Simulation summary

- Tm2O2Te (space group P-3m1): PBEsol+U (remark: doubtful: the run may have ended in a false, metastable or unconverged electronic or spin state) magnetic moment 0.7 Bohr magnetons per atom
- DyCuOSe (space group P4/nmm), -1.5% biaxial strain in the (100) plane: DFT-HSE06 magnetic moment 1.2 Bohr magnetons per atom